First-principles data

pair of neutral B and Te atoms in vacuum, lowest state identified, atoms colliding head-on, vs. initial relative kinetic energy | scalar-relativistic Hartree-Fock (remark: not checked against measurements) | minimum internuclear distance at a collision energy of 1 eV 1.582 Å | minimum internuclear distance at a collision energy of 3 eV 1.510 Å | minimum internuclear distance at a collision energy of 10 eV 1.357 Å | minimum internuclear distance at a collision energy of 30 eV 1.145 Å | minimum internuclear distance at a collision energy of 100 eV 0.859 Å | minimum internuclear distance at a collision energy of 300 eV 0.624 Å
t-phase HfO2 (space group P42/nmc) with 6.25 cation% Al and 6.25 cation% Nb, in-plane lattice fixed to the polar phase's (001) plane at 0% biaxial strain, most stable orientation of this phase, one Hf28Al2Nb2O64 special quasirandom structure | r2SCAN+rVV10 (remark: the tetragonal cell is distorted, and is tetragonal only on average) | effective coordination number of Al 4.0 | average bond distance of Al to its bonded neighbors 1.796 Å | effective coordination number of Hf 6.3 | average bond distance of Hf to its bonded neighbors 2.111 Å | effective coordination number of Nb 6.0 | average bond distance of Nb to its bonded neighbors 2.017 Å
pre-fluorinated monoclinic HfO2(-111) (rearranged, F-bearing) that has lost 1.5 O/nm² and gained 2 F in place of each lost atom, 1.31 nm² supercell | r2SCAN+rVV10 (remark: a rebuilt layer, which a real surface needn't reach) | number of cleaved back bonds in the supercell 3
clean α-Al2O3(0001) surface, Sn atom (in Cl3Sn; bonded to 3 Cl, and to 3 O of the surface) of reacted SnCl4 (split into Cl3Sn (on Al and O) and Cl (on Al)), areal coverage of 0.73 per square nanometer | r2SCAN+rVV10 (remark: other products may be lower) | d(Sn–Cl) 2.45 Å | interatomic distance of the Sn-O bond (adsorbate to substrate) 2.06 Å | vertical position with respect to the top non-H surface atom prior to adsorption 1.4 Å
amorphous In-Ga-Zn-O (In:Ga:Zn = 1:3:6), O atom (bonded to 2 In and 1 Zn; 2.43 Å from the defect) at an O vacancy holding one H (charge -1; as H on metal; the missing O was bonded to 2 In, 1 Ga and 1 Zn; nearest metals In at 2.0 Å, Zn at 2.0 Å, Ga at 2.5 Å, In at 2.6 Å and Zn at 3.1 Å) | DFT (r2SCAN) (remark: not checked against measurements; a learned potential made the glass; the structure isn't a minimum in HSE06; metals trap two of the electrons, and in HSE06 such forms are almost never as stable as charge +1; includes a lasting rearrangement of the glass; without the cell's charged background, about 0.2 eV higher per unit of positive charge; with the core hole its sign may differ) | O 1s binding energy shift in the initial-state approximation, relative to the O mean in the pristine film -0.61 eV | initial-state O 1s core-level shift (CLS) from the same atom's binding energy in the pristine structure -0.27 eV
decomposition of surface-bound CH3CH2I to surface-bound C2H5 and iodine adatom on Co(0001) | rev-vdW-DF2 (remark: not checked against measurements) | ΔE of reaction with adsorbates at infinite separation -1.29 eV
gas-phase dissociative ionization e⁻ + TeMe(SMe) → Te(SMe) + CH3⁺ + 2 e⁻ | PBE0-D3(BJ)//ωB97X-D3(BJ) (remark: not checked against measurements) | thermodynamic energy threshold E_thr at 0 K 12.09 eV
pair of neutral Al and La atoms in vacuum, most stable electronic state found, E = 0 for the dissociated atoms | scalar-relativistic Hartree-Fock (remark: not checked against measurements) | interaction energy at a separation of 1.2 Å 72.83 eV | interaction energy at a separation of 1.3 Å 51.75 eV | interaction energy at a separation of 1.4 Å 35.87 eV | interaction energy at a separation of 1.5 Å 24.76 eV | interaction energy at a separation of 1.6 Å 17.10 eV | interaction energy at a separation of 1.8 Å 8.296 eV
gas-phase reaction BMe2(StBu) → BMe2(SH) + Me2C=CH2 | CCSD(T)//PBE0-D3(BJ) (remark: not checked against measurements) | enthalpy of activation at 298 K (one step) 246.7 kJ/mol
amorphous In-Ga-Zn-O (In:Ga:Zn = 2:1:3), O atom (bonded to 1 In and 2 Zn; to 2 In and 2 Zn without the defect; 2.00 Å from the defect) at interstitial H (charge -1; as a hydroxyl; nearest metals In at 2.5 Å, Zn at 2.7 Å, In at 2.8 Å, In at 2.8 Å and In at 3.1 Å) | DFT (r2SCAN) (remark: such values missed their lab check; a learned potential made the glass; it may ionize in a larger cell; metals trap two of the electrons, and in HSE06 such forms are almost never as stable as charge +1; includes a lasting rearrangement of the glass) | oxygen-17 quadrupolar coupling C_Q 4.39 MHz | electric-field-gradient (EFG) asymmetry η 0.79
In/Cl co-substituted anatase TiO2 with 1 In on the Ti sublattice and 1 Cl on the O sublattice per 8 f.u., most stable configuration found, fully relaxed cell, P1 symmetry, ideal anatase axes with a ≤ b | r2SCAN+rVV10 (remark: this method missed its lab check; functionals give different forms of the anatase cell; functionals disagree on how polar it is) | polar soft-mode frequency ωSM along a 304 cm-1 | ω_soft (E ∥ b) 281 cm-1 | wavenumber of the soft transverse optical phonon polarised along c 406 cm-1 | soft-mode fraction of the ionic dielectric constant along a 0.12 | fractional soft-mode contribution to ε_ion along b 0.10 | c-axis soft-mode contribution normalized to the c-axis ionic dielectric constant 0.31
gas-phase ion-pair formation e⁻ + Et2O → CH3CH2OCH2CH2⁺ (rearranged) + H⁻ + e⁻, parent molecule: diethyl ether | CCSD(T)//ωB97X-D3(BJ) (remark: not checked against measurements) | thermodynamic energy threshold E_thr at 0 K 9.43 eV
N_O in amorphous In-Ga-Zn-O (In:Ga:Zn = 3:2:1), mean of the values at the individual sites | DFT (r2SCAN) (remark: a learned potential made the glass; not checked against measurements, and a related check on crystals missed) | trap level Et − Ev (+/-) 0.64 eV
gaseous InMe(nPr), name: methyl(propyl)indium | r2SCAN-D4//ωB97X-D3(BJ) (remark: not checked against measurements) | vertical ionization energy 6.65 eV | adiabatic ionisation energy 5.72 eV | EA_v 0.71 eV | adiabatic electron affinity 1.17 eV | anion vertical electron detachment energy (VEDE) 1.35 eV
ion-pair production in the gas phase (e + GaF3 → GaF2⁺ + F⁻ + e) | B2GP-PLYP-D3(BJ)//ωB97X-D3(BJ) (remark: not checked against measurements) | thermodynamic energy threshold E_thr at 0 K 11.02 eV
Si-Cl cleavage in Si(SiH3)3-Cl by F⁻ (halogen-etched Si cluster model, aqueous), associative attack at 1 molar etchant, with 4 more water molecules included explicitly | ωB97M-V/C-PCM//B3LYP-D4 (remark: this method missed its lab check) | Gibbs free energy of the reactant complex relative to the separated reactants at 25 °C 27.8 kJ/mol | ΔG(INT) vs. separated reactants (adduct, 25 °C) -36.6 kJ/mol | ΔG of the product complex vs. separated reactants (25 °C) -41.7 kJ/mol
reaction cyclo[C(CH2CH3)CH2CH2CH2CH]* → cyclo[C(CH2CH3)CH2CH2CHCH]* + H* on Ni/Si-terminated NiSi(010) (axes b < a < c) | r2SCAN+rVV10//rev-vdW-DF2 (remark: the same calculation in rev-vdW-DF2 missed its lab check) | activation barrier relative to the adsorbed reactant 1.31 eV | transition-state level on the energy profile, with the gas-phase reactant as zero -0.96 eV
Si(100)-(2×1), with one NH2 and one H on each dimer, and every NH2 on the same side of the row, reaction N-H* + SiH2Cl2 → N-SiH2Cl* + HCl (first ligand exchange), 1.18 nm² cell | r2SCAN+rVV10 | ΔZPE_ads before reaction 0.02 eV | change in the reaction energy on including ZPE, for separated reactants going to separated products -0.11 eV
O-site H (H_O) in a low-density amorphous InGaZnO4 model (5.24 g/cm³), total charge -1, r(H–Ga) = 1.65 Å, r(H–Zn) = 1.72 Å, r(H···O) = 2.76 Å to the nearest O | DFT (r2SCAN) (remark: a learned potential made the glass; this method's wavenumbers just missed their lab check) | highest-frequency H vibrational mode (harmonic) 1719 cm-1 | Bader charge of the hydrogen atom -0.45 e
decomposition of surface-bound CH3CHCH2 to surface-bound CH3CHCH and hydrogen adatom on Cu(111) | optB88-vdW//rev-vdW-DF2 (remark: the same calculation in rev-vdW-DF2 missed its lab check) | activation barrier relative to the adsorbed reactant 1.44 eV | transition-state level on the energy profile, with the gas-phase reactant as zero 0.97 eV
Si dangling bond with two N and one O back bonds near the Si(001)/Si4O5N2 interface, 4.1 Å into the amorphous Si4O5N2 from interface 1, total charge 0, reaction: Si-H → bare Si + H on a nearby anion | RPBE + transition-state theory with a kT/h prefactor (remark: one path at one site in one model; an end point may not be fully relaxed; more than one step, with one saddle converged; not checked against measurements) | log10 of the backward rate constant in s⁻¹, including ZPE correction, at 125 °C -0.4 | log10 of the backward rate constant in s⁻¹, including ZPE correction, at 400 °C 5.3
TiN(111) surface with a full O monolayer at bulk-continuation N sites, one in three O present as O-H, reaction O-H* + HfCl4 → O-HfCl3* + HCl, surface cell area 0.93 nm² | RPBE//r2SCAN+rVV10 (remark: r2SCAN+rVV10 missed its lab check on barriers; a higher saddle may lie on the way; includes a surface proton's move; other bonds change too) | barrier height measured from the adsorbed state 0.56 eV
aluminum in Fm-3m, freestanding (110) thin film (t = 2.96 nm), 21-layer slab at 300 K, current in the [1-10] direction | DFT (r2SCAN) (remark: not checked against measurements) | ballistic conductance normalised to width 46.8 G₀/nm | Sharvin conductance per unit area 1.23 ×10¹⁵ S/m² | per-area ballistic conductance ratio (G/A)/(G/A)_bulk 0.892 | conductivity ratio σ/σ_bulk assuming equal, constant relaxation times 0.780
H interstitial near the m-HfO2(001)/a-SiO2 interface, 3.2 Å deep in the amorphous SiO2 measured from interface #2, number of bonds: 1 to O for charge +1 e, 1 to Si for charge -1 e | HISS (remark: one site in one model; its depth differs with its charge; the same calculation in HSE06 missed its lab check) | trap energy above the monoclinic HfO2 valence band, +1/-1 transition 5.39 eV
one Nb atom on free-standing pristine monolayer 1T-TiS2 | HSE06+rVV10 on r2SCAN+rVV10 geometries (remark: not checked against measurements; a lower state that displaces an atom of the sheet isn't counted) | penetration barrier through the sheet from the most stable site 1.50 eV
the gas-phase dissociation MoO2Br2⁺ → MoOBr2 + O⁺ | ωB97M-V//ωB97X-D3(BJ) (remark: not checked against measurements) | dissociation energy D_0 8.52 eV
CH2NH on the Sc/Si-terminated ScSi(010) surface (c < a < b setting) | rev-vdW-DF2 (remark: this method missed its lab check on binding energies) | Gibbs free energy change on adsorption (harmonic) at 200 °C and 10 Pa -0.55 eV | Gibbs free energy change on adsorption (harmonic) at 300 °C and 10 Pa -0.30 eV | Gibbs free energy change on adsorption (harmonic) at 400 °C and 10 Pa -0.05 eV
amorphous hydrogenated silicon carbonitride (a-SiCN:H) containing 21 at.% hydrogen (Si46N32C26H28 model), reaction Si-C + H2O → Si-OH + H-C of one molecule with one Si-C bond, for cleavage of one typical 2.08 Å bond between the Si under attack (bound to 1 H, 1 N, 2 C) and the departing C (bound to 1 H, 3 Si, at 93°, 120° and 138° to that bond) | PBE0-D3(BJ) on r2SCAN+rVV10 geometries (remark: not checked against measurements; the glass is a bond-switching model; this glass's gap and easiest reactions may be those of defects) | E(pre-reaction complex) − E(empty glass) − E(free molecule) 0.15 eV
dissociation of Ta(N(CH3)2)(NH2)* into Ta(NH2)* and N(CH3)2* on N-terminated ε-TaN(10-11) | rev-vdW-DF2 | transition-state Ta–N bond length for the bond being broken 2.79 Å | imaginary frequency of the transition state (magnitude, rigid slab) 139 cm-1 | q_ads(TS), net Bader charge 0.29 e | ΔZPE‡ (forward) -0.06 eV
an isolated pair of neutral Zn and Os atoms, lowest electronic state found, head-on collision, by centre-of-mass energy | scalar-relativistic LDA (remark: not checked against measurements) | minimum internuclear distance at a collision energy of 300 eV 0.875 Å | minimum internuclear distance at a collision energy of 1000 eV 0.657 Å | minimum internuclear distance at a collision energy of 3000 eV 0.4843 Å
decomposition of surface-bound CH3NHC to surface-bound CH3NC and hydrogen adatom on Rh(111) | r2SCAN+rVV10//rev-vdW-DF2 (remark: the same calculation in rev-vdW-DF2 missed its lab check; the slab's lower magnetic state isn't used) | activation barrier relative to the adsorbed reactant 1.32 eV
Al2O3 on (0001) 4H-SiC, Si atom (bonded to 1 H at 1.48 Å and 3 C at 1.88 Å; 0.9 Å into the 4H-SiC from the interface at the Si face (0001) of 4H-SiC) in a stack | HSE06 ΔSCF (remark: atoms' shifts narrowly missed their lab check; one small model of the interface; the frozen core made Si's shifts 12% too large in test molecules) | silicon 2p binding energy minus its average over the interior of the 4H-SiC -0.16 eV